First-principles data

Crystal & Case & Method & Remark & Oxygen-17 quadrupolar coupling C_Q [MHz] \\
\hline
low-density amorphous InGaZnO$_4$ (5.53 g/cm³) & O atom (bonded to 2 In and 1 Zn; 3.34 Å from the defect) at interstitial H (charge -1; as H on metal; nearest metals Zn at 1.7 Å, In at 1.9 Å, Zn at 2.9 Å, In at 2.9 Å and In at 3.4 Å) & HSE06 on r2SCAN geometries & such values missed their lab check; a learned potential made the glass; usually not the lowest form at this charge & 2.03 \\